Simulation summary

Formula  Space group  Case  Theory  Computed energy band gap [eV]
Cu₅Ta₃  P4/mmm, tetragonal  (001) in-plane biaxial strain of +2.4%  HSE06  0.00